| compound | space group | theory | remark | highest Γ-point phonon frequency [cm-1] |
|---|---|---|---|---|
| IrTeBr | P3m1, No. 156 | r2SCAN+D3(BJ) | without LO-TO splitting | 229 |